Computed values

r2SCAN+rVV10 run on CsSmS₂ in R3̄m, No. 166 finished: average Cs Bader charge = 0.79 e, average Sm Bader charge = 1.96 e, average S Bader charge = -1.37 e
DFT-r2SCAN run on Y₃Ir₃Zn in Cmcm, No. 63 finished: average Y Bader charge = 1.68 e, average Ir Bader charge = -1.71 e, average Zn Bader charge = 0.09 e
DFT-r2SCAN run on ordered AgHg₀.₅Zn₀.₅F₃ in P2₁/c, No. 14 finished: average Ag Bader charge = 0.80 e, average Hg Bader charge = 1.31 e, average Zn Bader charge = 1.52 e, average F Bader charge = -0.74 e
DFT-r2SCAN run on BaBeUN₃ in P2₁/m, No. 11 finished: average Ba Bader charge = 1.44 e, average Be Bader charge = 1.70 e, average U Bader charge = 2.37 e, average N Bader charge = -1.84 e
DFT-r2SCAN run on K₂Pd₃S₄ in Fddd, No. 70 finished: average K Bader charge = 0.84 e, average Pd Bader charge = 0.25 e, average S Bader charge = -0.61 e
DFT-r2SCAN run on ZrPd₈Cu₂ in C2/m, No. 12 finished: average Zr Bader charge = 1.84 e, average Pd Bader charge = -0.29 e, average Cu Bader charge = 0.25 e
DFT-r2SCAN run on Y₂Rh₃Ge in R3̄m, No. 166 finished: average Y Bader charge = 1.61 e, average Rh Bader charge = -1.01 e, average Ge Bader charge = -0.18 e
r2SCAN+U run on Li₂VO₂F (lithium vanadium oxyfluoride) in C2/m, No. 12 finished: average Li Bader charge = 0.91 e, average V Bader charge = 1.89 e, average O Bader charge = -1.39 e, average F Bader charge = -0.92 e